Simulation summary

compound	system	method	remark	result
gas-phase dissociative electron attachment e⁻ + nBuNH2 → nBu + NH2⁻	parent molecule: butylamine	ωB97M-V//ωB97X-D3(BJ)	not checked against measurements	0 K thermochemical limit for the reaction 2.94 eV
amorphous InGaZnO4 of low density (4.75 g/cm³)	O vacancy (charge +1; the missing O was bonded to 2 In and 1 Zn; nearest metals In at 2.0 Å, In at 2.5 Å, Zn at 2.7 Å, Ga at 3.3 Å and In at 3.6 Å)	r²SCAN	not checked against measurements; a learned potential made the glass; this form is never the stable one in HSE06	standard deviation of the full EPR spectrum due to In, Ga and H hyperfine splittings 469.6 mT; residual In, Ga and H hyperfine-induced ESR width without the dominant nucleus (SD of the full spectrum about its centre) 3.7 mT; participation ratio P of the spin distribution (~170-atom cell, whole cell = 1) 0.035